gaseous SnPhCl3, name: trichloro(phenyl)tin | ωB97M-V//ωB97X-D3(BJ) (remark: not checked against measurements) | vertical ionization energy: 9.79 eV | adiabatic ionization energy: 9.45 eV | vertical electron affinity: 0.29 eV | adiabatic electron affinity: 1.87 eV | anion vertical detachment energy: 3.34 eV
gaseous CoF2Cl, name: chlorodifluorocobalt | PBE0-D3(BJ)//ωB97X-D3(BJ) (remark: not checked against measurements) | vertical ionization energy: 12.07 eV | vertical electron affinity: 3.53 eV | adiabatic electron affinity: 3.89 eV
gaseous Rh(PMe3), name: (trimethylphosphine)rhodium | r2SCAN-D4//ωB97X-D3(BJ) (remark: not checked against measurements) | vertical ionization energy: 6.23 eV | adiabatic ionization energy: 6.07 eV
gaseous IrS, name: iridium monosulfide | CCSD(T)//ωB97X-D3(BJ) (remark: not checked against measurements) | vertical ionization energy: 8.85 eV | adiabatic ionization energy: 8.83 eV | vertical electron affinity: 2.04 eV | adiabatic electron affinity: 2.07 eV | anion vertical detachment energy: 2.07 eV